Computed values

With harmonic transition-state theory on optB88-vdW//rev-vdW-DF2, we obtain for the reaction NbH2(Cp)* → NbH(Cp)* + H* on Si-terminated NbSi2(10-12) (remark: the same calculation in rev-vdW-DF2 missed its lab check on barriers) a log10 of the reverse rate constant in s⁻¹ at 300 °C, per site at unit coverages of 9.5.
Calculations on an O atom (bonded to 2 In and 1 Ga; 2.43 Å from the defect) at an O vacancy (charge +2; the missing O was bonded to 2 In and 1 Zn; nearest metals In at 2.2 Å, Zn at 2.5 Å, Ga at 2.9 Å, In at 3.4 Å and Zn at 3.5 Å) in amorphous InGaZnO4 quenched at 3 K/ps with r2SCAN (remark: not checked against measurements; a learned potential made the glass; without the cell's charged background, about 0.2 eV higher per unit of positive charge; with the core hole its sign may differ) yield a ΔE_B(O 1s, initial state) with respect to the pristine-film O average of 0.26 eV and an initial-state O 1s core-level binding energy shift relative to the same atom in the defect-free structure of 0.38 eV.
Calculations on an adlayer of chd on Ru(10-11) (1.59 nm² cell, chd: 1,3-cyclohexadiene) with RPBE//rev-vdW-DF2 (remark: not checked against measurements; lies above a mixture of thinner and denser layers in rev-vdW-DF2) yield an average adsorption energy per adsorbate at a coverage of 3.2 nm⁻² (negative if bound) of -0.13 eV.
Calculations on an O atom (bonded to 3 In at 2.03 to 2.17 Å) in amorphous oxide with a metal composition of In:Ga:Zn = 5:1:3 (pristine, quenched model 4) with r2SCAN (remark: such values missed their lab check; a learned potential made the glass) yield a ¹⁷O quadrupole coupling constant (C_Q) of 4.63 MHz and an electric field gradient asymmetry parameter of 0.74.
With optB88-vdW//rev-vdW-DF2, we obtain for AlCl on the Al/Ir-terminated (110) surface of IrAl (remark: the same calculation in rev-vdW-DF2 missed its lab check on binding energies) a ΔG_ads (harmonic approximation, 200 °C, 10 Pa) of -2.05 eV, a ΔG_ads (harmonic approximation, 300 °C, 10 Pa) of -1.81 eV and a ΔG_ads (harmonic approximation, 400 °C, 10 Pa) of -1.57 eV.
Calculations on an O atom (bonded to 1 In and 3 Zn; 2.60 Å from the defect) at interstitial H (charge -1; as H on metal; nearest metals Zn at 1.7 Å, Ga at 1.7 Å, Zn at 2.3 Å, Zn at 2.7 Å and Ga at 3.1 Å) in amorphous oxide with a metal composition of In:Ga:Zn = 4:1:1 with LAK on r2SCAN geometries (remark: such values missed their lab check; a learned potential made the glass; usually not the lowest form at this charge) yield a ¹⁷O quadrupole coupling constant (C_Q) of 2.02 MHz.
With harmonic transition-state theory on rev-vdW-DF2, we obtain for the reaction Ir(EtCp)(CO)* → Ir(CO)* + (EtCp)* on Ir(111) (remark: this method missed its lab check on barriers) a base-10 logarithm of the forward reaction rate constant in s⁻¹ at 200 °C of 5.5, a base-10 logarithm of the forward reaction rate constant in s⁻¹ at 300 °C of 6.6, a base-10 logarithm of the forward reaction rate constant in s⁻¹ at 400 °C of 7.4 and a log10 of the reverse rate constant in s⁻¹ at 300 °C, per site at unit coverages of 9.3.
Calculations on gaseous TeF3 (name: tellurium trifluoride) with CCSD(T)//ωB97X-D3(BJ) (remark: not checked against measurements) yield a vertical ionisation energy (VIE) of 10.57 eV, an adiabatic ionization potential of 8.31 eV, an EA (vertical) of 2.72 eV and a VDE of the anion of 3.26 eV.
Calculations on an O atom (bonded to 3 Hf at 1.98 to 2.31 Å; 4.9 Å from the defect's centre; 4.4 Å into the amorphous HfO2 from the electrode's outer plane) at an O vacancy (4.2 Å into the amorphous HfO2 from the electrode's outer plane) in a stack of TiN(001)/a-HfO2/TiN(001) stack with 5.2 extra O atoms per nm² with LAK ΔSCF on r2SCAN geometries (remark: atoms' shifts narrowly missed their lab check; one small model of the interface; the stack has a lower, rebuilt form; includes a wider rearrangement of the stack) yield an O 1s core-level shift relative to the same atom in the defect-free structure of 0.76 eV.
With r2SCAN+rVV10, we obtain for the reaction H* + H* → H2(g) (recombinative desorption) at neighbouring atoms of two dimers in one row (Si-H and Si-H) on H-terminated Si(001)-(2×1) with one Sb atom in the nearest equivalent surface site not bonded to the reaction site (no H on Sb, 2.36 nm² surface cell) (remark: this method missed its lab check on barriers) a barrier height of 2.34 eV, a backward barrier from the adsorbed products of 0.06 eV and an energetic span δE, max(E_j − E_i) with state j after state i, desorption included of 2.34 eV.
Calculations on gaseous ZnEt2(NCMe)⁻ (doublet, anion of: (acetonitrile)diethylzinc) with ωB97X-D3(BJ) (remark: the ion is at best metastable) yield a distance between the central Zn atom and a coordinating C atom of 2.026 angstrom, a Zn-N internuclear distance of 1.990 angstrom, a C-Zn-C bond angle of 136 degrees and a ∠C–Zn–N of 112 degrees.
Calculations on the Er-for-Li substitution at a (11-20)-plane 180° domain wall in the R3c phase of LiNbO3 (for the Y wall, with a charge-+2 defect at (0.25, 0.25, 0.25) in rhombohedral coordinates of the non-polar parent and a wall defect density of 1 per 82 Å²) with HSE06 on r2SCAN+rVV10 geometries (remark: not checked against measurements) yield an E_b of the pristine domain wall (same wall area) of 0.219 eV.
Calculations on the band of the bend of SiH bonded to three Si (mixed with the twist of SiH2 bonded to C and Si; 5 modes per cell) at the reacting site before the step SiH2CH3* → SiH* + CH4(g) (at two bonded surface atoms (Si-SiH2CH3 and Si-H)) on otherwise H-covered Si(110) (1.3 nm² cell) with rev-vdW-DF2 yield an intensity-weighted centroid of the harmonic frequencies of 605 cm^-1.
With r2SCAN+rVV10, we obtain for an isolated Al atom adsorbed on a bare, distorted cubic TaN(100) slab (adsorbed without reacting with the surface) (remark: this method missed its lab check; the slab's magnetism may be an artefact; a soft, vacancy-free slab, unlike the real crystal) an energy released on adsorbing a free atom from vacuum (positive if exothermic) of 3.38 eV.
Calculations on Ga0.75Sc0.25N in the NaCl (B1) structure containing 8.33% boron on the metal sites (0 GPa, Ga32Sc12B4N48 quasirandom supercell, single configuration) with PBEsol (remark: the same calculation in r2SCAN+rVV10 missed its lab check) yield an energy relative to the wurtzite phase of 404.7 meV per formula unit.
With r2SCAN, we obtain for hydrogen interstitial (H_i) in amorphous Ga-Zn oxide with Ga:Zn = 2:1 (in charge state +1, bonded as H–O(Ga)2 with O–Ga distances 1.84, 1.93 Å, next O 1.6 Å from H) (remark: a learned potential made the glass; this method's wavenumbers just missed their lab check) a harmonic vibrational frequency of the O-H stretch of 2830 cm^-1, a d_O-H of 1.008 angstrom and a net charge on H by Bader partitioning of 0.63 e.